DFT-r2SCAN run on orthorhombic CaLa3Pt2 (Pmc2_1, No. 26) finished: D(E) averaged from about 0.4 eV below to about 0.4 eV above E_F = 0.926 states/eV per atom, Voigt–Reuss–Hill shear modulus = 15.57 GPa, Hill-averaged Young's modulus = 42.39 GPa, ν (Hill average) = 0.361, polycrystalline longitudinal sound velocity = 2.956 km/s, transverse sound velocity v_t of the polycrystalline aggregate = 1.378 km/s
DFT-HSE06 run on MgZr4Zn (P4/mmm), (110) surface, 4.4 Å film finished: calculated VBM–CBM gap = 0.00 eV
DFT-HSE06 run on monoclinic Cd5S2Se3 (Cm, No. 8), neutral missing S atom (site 2 of 2), 30-atom cell finished: calculated maximum gap around the Fermi energy = 1.684 eV, calculated gap between the highest occupied and lowest unoccupied levels = 1.684 eV
HSE12 run on trigonal Ga3N2P (11-20) surface (P3m1, No. 156), 5.1 Å film finished: VBM depth below vacuum = 5.85 eV